CuTiSbS4 (space group C2/m) / r²SCAN+rVV10 / formation energy: -0.74 eV/atom
MnFeIn2O6 (space group P31m) / r²SCAN+U / volume: 11.7 Å³/atom
Ti4GaB6 (space group Cmmm) / r2SCAN / volume: 9.7 Å³/atom
InTiIrO5 (space group Pmc21) / r²SCAN+U / density: 8.38 g/cm³ / energy above competing phases: 120 meV/atom
CdTe (space group Pa-3) / r²SCAN+rVV10 / density: 6.34 g/cm³ / energy above competing phases: 58 meV/atom / cohesive energy: 2.36 eV/atom; vs observed: CdTe (ZnS type, F-43m): cohesive energy = 99 kcal/mol, or 2.15 eV per atom (atomization enthalpy at 298 K, thermochemical cycle); CdTe (sphalerite, F-43m): density = 5.8569 g/cm³ (298 K, X-ray density)
CuZr2N3 (space group R3m) / r2SCAN / formation energy: -1.25 eV/atom
β-MgMoO4 (space group C2/m), (010) surface / r2SCAN / surface energy: 0.45 J/m2
SiF4 (space group I-43m) / the RPA on formation and cohesion (on r²SCAN's orbitals) / formation energy by the RPA: -3.32 eV per atom / cohesive energy by the RPA: 4.79 eV per atom
Hf3Ta2Al2Si (space group Cmcm) / r2SCAN / shear modulus: 97 GPa / Young's modulus: 239 GPa
GaSi3N5 (space group P-6) / r2SCAN / volume: 11.0 Å³/atom
Ag2ZnSb (space group C2/m) / r²SCAN+rVV10 / formation energy: 0.00 eV/atom
Hf2WO7 (space group P21/c), NM calculation / r²SCAN+rVV10 / calculated least direct gap: 3.39 eV